crystal  space group  case  functional  result
TbLu3Br6  C2/m  -  r2SCAN+rVV10  E_f -1.67 eV/atom
NaTaW3S8  P63/mmc  face: (0 0 1)  DFT-r2SCAN  area-weighted mean surface energy from the Wulff construction 0.46 J/m^2; relative area of the most exposed facet family in the Wulff construction 70 %; flatness of the minimum-surface-energy crystal shape 5.06; elongation of the equilibrium crystal shape 1; energy of formation of a 5 nm nanocrystal -0.969 eV/atom; {0001} Wulff area fraction 70 %